Simulation summary

* (100) In2GaAl3As6 surface in C2/m, film thickness 20.4 Å: vdW-DF (remark: doubtful: it includes the strain energy of another functional's geometry) surface energy per unit area 0.36 J/m2